First-principles data

1. Cr2Ag2SbS6 (C2/m), (010) surface, 10.7 Å film: HISS largest atomic spin magnetic moment 2.952 μB
2. KMgH9C2O10 (P-1), neutral O interstitial, 46-atom cell: DFT (r2SCAN) (remark: doubtful: differences from other cells or methods may come from unequal k-meshes, smearings or other settings) largest atomic spin magnetic moment 1.410 μB
3. MgLa2GeO6 (#148), substitutional Re on the Ge site, substitution level 1/4: hybrid DFT (HSE06) (remark: doubtful: two programs disagree under PBEsol) largest atomic spin magnetic moment 1.671 μB
4. (100) Sr2Fe2OSe2F2 surface (#139), 6.0 Å thick: hybrid DFT (HSE06) largest atomic spin magnetic moment 3.351 μB
5. ferropseudobrookite (iron dititanate): HISS largest atomic spin magnetic moment 3.558 μB
6. LaCrP2O8 (#147): optB88-vdW largest atomic spin magnetic moment 2.728 μB
7. KBaVF6 (#156): WC largest atomic spin magnetic moment 1.797 μB
8. (100) SrCrMn2F8 surface (#65), 7.0 Å thick: DFT (r2SCAN) (remark: not the ground state) largest atomic spin magnetic moment 4.360 μB
9. PtNi3O6 (#146): DFT-LDA largest atomic spin magnetic moment 1.193 μB
10. V5O12 (P1): DFT (r2SCAN) largest atomic spin magnetic moment 0.627 μB
11. nickel metaborate (#15): PBEsol+SOC (remark: not the ground state) largest atomic spin magnetic moment 1.586 μB, largest absolute orbital contribution to an atom's magnetic moment 0.142 μB
12. LiTl2FeF6 (#225): DFT (r2SCAN) largest atomic spin magnetic moment 4.166 μB